Simulation summary

Formula, System, Functional, Remark, Result
bare Ir(111), "inhibitor layer of butanethiol (bound by BuSH → C4H9S* + ½ H2), 1.59 nm² cell, 0.6 molecules per nm²", r2SCAN+rVV10, -, "projected vdW area of the molecules per unit surface area, overlaps counted once 0.19; largest gap diameter 9.2 angstrom; average adsorbate height above the surface (to the top atom of each molecule) 4.8 angstrom"
"dried amorphous SiO2, with strained, exposed Si and 1.4 free OH per nm²", "reaction O-H* + RuCp2 → O-Ru(C5H5)* + CpH (RuCp2 = bis(cyclopentadienyl)ruthenium), 1.45 nm² cell, gas at 10 Pa", transition-state theory on optB88-vdW//r2SCAN+rVV10, r2SCAN+rVV10 missed its lab check on sticking probabilities; one patch of a glass that a learned potential made; the slab has a lower form, "log10 of the net rate per site in s⁻¹ at 150 °C, ignoring competing reactions -14.2; log10 of the net rate per site in s⁻¹ at 250 °C, ignoring competing reactions -10.5; log10 of the net rate per site in s⁻¹ at 350 °C, ignoring competing reactions -8.1; log10 of the net rate per site in s⁻¹ at 450 °C, ignoring competing reactions -6.5"
"amorphous MoO3 slab with a surface OH density of 4.1 per nm², modeling the native oxide on molybdenum", "reaction [C4H9O3P]H* + Ru(EtCp)2 → [C4H9O3P]Ru(EtCp)* + EtCpH (Ru(EtCp)2 = bis(ethylcyclopentadienyl)ruthenium) at a full inhibitor layer of butylphosphonic acid (bound by BuPO3H2 + OH* → PC4H10O3* + H2O; 3.4 per nm²), 1.46 nm² slab cell, gas phase at 10 Pa", transition-state theory on r2SCAN+rVV10, "not checked against measurements; its electronic state is in doubt; may be too low, as electrons probably enter the slab's coarsely sampled conduction band; one patch of a glass that a learned potential made; with estimated vibrations", "Arrhenius parameter E_a for the rate constant from the adsorbed state at 250 °C 2.40 eV; log10 of the first-order pre-exponential factor for reaction of the adsorbed species in s⁻¹ at 250 °C 13.9; log10 of the first-order rate constant for reaction of the adsorbed species, in s⁻¹, at 250 °C -9.2; log10 of the forward rate per site in s⁻¹ at 250 °C, ignoring the reverse reaction -18.1"
bare (0001) face of ruthenium, "reaction C3H8N* + H2O → NMe3 + OH* at a full inhibitor layer of trimethylamine (bound by NMe3 → C3H8N* + ½ H2; 3.2 per nm²), 1.57 nm² slab cell, gas phase at 10 Pa", transition-state theory on rev-vdW-DF2//r2SCAN+rVV10, r2SCAN+rVV10 missed its lab check on layers' densities and losses; includes a rearrangement of the surface, "Arrhenius parameter E_a for the rate constant from the adsorbed state at 250 °C 0.89 eV; log10 of the first-order rate constant for reaction of the adsorbed species, in s⁻¹, at 250 °C 3.2"
adsorbate-free amorphous Al2O3, "reaction Mo(PhEt)2 → Mo(PhEt)* + PhEt (Mo(PhEt)2 = bis(ethylbenzene)molybdenum), 1.11 nm² slab cell, gas phase at 10 Pa", transition-state theory on r2SCAN+rVV10, "this method missed its lab check on sticking probabilities; a lower path may exist; from a constrained structure, not a true saddle; one patch of a glass that a learned potential made; with estimated vibrations", log10 of the reactive sticking coefficient at 250 °C -6.0
bare C54-TiSi2(001), "reaction Si-[C3H9Si]* + Hf(NMe2)4 → Si-Hf(NMe2)3* + [C3H9Si]NMe2* (Hf(NMe2)4 = tetrakis(dimethylamido)hafnium) at a full inhibitor layer of (dimethylamino)trimethylsilane (bound by SiMe3(NMe2) → SiC3H9* + C2H6N*; 1.3 per nm²), 1.57 nm² cell, gas at 10 Pa", transition-state theory on r2SCAN+rVV10, not checked against measurements; the slab has a lower form; with estimated vibrations, "log10 of the first-order rate constant for reaction of the adsorbed species, in s⁻¹, at 250 °C -9.1"
OH-terminated amorphous HfO2 (6.7 OH nm⁻²), "(dimethylamino)dimethyl(octyl)silane adsorbed, 2.39 nm² periodic slab model", rev-vdW-DF2//r2SCAN+rVV10, not checked against measurements; includes a rearrangement of the surface; one patch of a glass that a learned potential made, energy change on adsorption of the intact molecule (negative if bound) -1.54 eV
"amorphous Si3N4, surface groups: 4.3 NH2/nm² + 4.3 NH/nm²", "bis(N,N'-diisopropylacetamidinato)cobalt adsorbed, 2.33 nm² periodic slab model", transition-state theory on rev-vdW-DF2//r2SCAN+rVV10, not checked against measurements; one patch of a glass that a learned potential made; the slab has a lower form, Arrhenius E_des for intact molecular desorption at 250 °C 1.01 eV; log10 of the rate coefficient for molecular desorption in s⁻¹ at 150 °C 7.3; log10 of the rate coefficient for molecular desorption in s⁻¹ at 250 °C 9.6; log10 of the rate coefficient for molecular desorption in s⁻¹ at 350 °C 11.1; log10 of the rate coefficient for molecular desorption in s⁻¹ at 450 °C 12.2
bare Cu(111), "reaction [C4H9S]* + Ru(EtCp)(NC4H4) → EtCp* + [C4H9S]Ru(NC4H4) (Ru(EtCp)(NC4H4) = (ethylcyclopentadienyl)(pyrrolyl)ruthenium) at a full inhibitor layer of butanethiol (bound by BuSH → C4H9S* + ½ H2; 6.1 per nm²), less one molecule per cell,, 1.48 nm² cell", optB88-vdW//r2SCAN+rVV10, not checked against measurements, "overall reaction energy, separated reactants to separated products 2.67 eV"
bare (110) face of tungsten, "reaction Ta(NtBu)(NMe2)3 → C10H26N4Ta* + H* (by C-H scission; Ta(NtBu)(NMe2)3 = (tert-butylimido)tris(dimethylamido)tantalum) at a full inhibitor layer of butanethiol (bound by BuSH → C4H9S* + ½ H2; 6.1 per nm²), less one molecule per cell,, 1.48 nm² slab cell, gas phase at 10 Pa", transition-state theory on r2SCAN+rVV10, "not checked against measurements; from a constrained structure, not a true saddle; the reference layer relaxed to a lower form; with estimated vibrations", "Arrhenius parameter E_a for the rate constant from the adsorbed state at 250 °C 2.85 eV; log10 of the first-order pre-exponential factor for reaction of the adsorbed species in s⁻¹ at 250 °C 9.1; log10 of the first-order rate constant for reaction of the adsorbed species, in s⁻¹, at 250 °C -18.3; log10 of the reactive sticking coefficient at 250 °C -32.1"
"disordered RuO2 layer on Ru(0001), with 3.8 OH per nm² (a model of ruthenium's native oxide)", "reaction C3H9OSi* + H* → C3H10OSi at a full inhibitor layer of (dimethylamino)trimethylsilane (bound by SiMe3(NMe2) + H* → SiC3H9* + C2H7N; 2.5 per nm²), 1.57 nm² cell", transition-state theory on r2SCAN+rVV10, this method missed its lab check on layers' densities and losses; its electronic state is in doubt; one patch of a glass that a learned potential made; the loss may only thin the layer, "log10 of the net rate per site in s⁻¹ at 150 °C, ignoring competing reactions -4.1; log10 of the net rate per site in s⁻¹ at 250 °C, ignoring competing reactions 0.4; log10 of the net rate per site in s⁻¹ at 350 °C, ignoring competing reactions 3.4; log10 of the net rate per site in s⁻¹ at 450 °C, ignoring competing reactions 5.6"
bare (110) face of molybdenum, "MoF6 adsorbed on a full inhibitor layer of acetic acid (bound by AcOH → C2H3O* + O* + ½ H2; 3.9 per nm²), 1.54 nm² periodic slab model", r2SCAN+rVV10, "not checked against measurements; the adsorbed precursor is ionized, so this holds only at about one per cell", energy change on adsorption of the intact molecule (negative if bound) -1.28 eV
"TiN (100), bare", "reaction MoCl5 → MoCl4* + Cl* at a full inhibitor layer of butanoic acid (bound by nPrCOOH → C4H7O2* + ½ H2; 5.6 per nm²), 1.78 nm² slab cell, gas phase at 10 Pa", transition-state theory on rev-vdW-DF2//r2SCAN+rVV10, "not checked against measurements; an unconfirmed saddle; each molecule is taken to wait as the bound ion; the adsorbed precursor is ionized, so this holds only at about one per cell; with estimated vibrations", "Arrhenius parameter E_a for the rate constant from the adsorbed state at 400 °C 2.36 eV; log10 of the first-order rate constant for reaction of the adsorbed species, in s⁻¹, at 400 °C -6.9; log10 of the forward rate per site in s⁻¹ at 400 °C, ignoring the reverse reaction -10.8"
clean distorted cubic-phase TaN(100), "reaction [C5H14NSi]* + HfCl4 → Cl* + [C5H14NSi]HfCl3* at a full inhibitor layer of (dimethylamino)trimethylsilane (bound by SiMe3(NMe2) → SiC5H14N* + ½ H2; 1.9 per nm²), 1.54 nm² slab cell, gas phase at 10 Pa", transition-state theory on optB88-vdW//r2SCAN+rVV10, "not checked against measurements; an upper limit; from a constrained structure, not a true saddle; its electronic state is in doubt; other bonds change too; the ideal slab's distortion is peculiar to this cell; the true top may be higher; with estimated vibrations", "Arrhenius parameter E_a for the rate constant from the adsorbed state at 250 °C 4.03 eV; log10 of the first-order rate constant for reaction of the adsorbed species, in s⁻¹, at 250 °C -25.7; log10 of the reactive sticking coefficient at 250 °C -20.9"
amorphous InGaZnO4 with 6.9 OH per nm², "reaction HfCp(NMe2)3 → Hf(C5H5)(NMe2)2* + NMe2* (with further changes of bonds; HfCp(NMe2)3 = (cyclopentadienyl)tris(dimethylamido)hafnium), 1.16 nm² cell, gas at 10 Pa", transition-state theory on HSE06-D3(BJ)//r2SCAN+rVV10, r2SCAN+rVV10 missed its lab check on sticking probabilities; a lower path may exist; crowded by its periodic images; one patch of a glass that a learned potential made; the slab has a lower form; with estimated vibrations, "log10 of the first-order rate constant for reaction of the adsorbed species, in s⁻¹, at 250 °C 1.7"
"amorphous Ta2O5 with an OH density of 4.7 per nm², holding the product of O-H* + MoO2Br2 → O-MoO2Br* + HBr", "H2 adsorbed, 1.27 nm² slab cell, gas phase at 10 Pa", transition-state theory on rev-vdW-DF2//r2SCAN+rVV10, not checked against measurements; one patch of a glass that a learned potential made; the precursor's own reaction is doubtful; the reference surface relaxed to a lower form; the slab has a lower form, "log10(equilibrium coverage) of the molecularly adsorbed species at 250 °C, as a fraction of sites and with reactions neglected -7.1"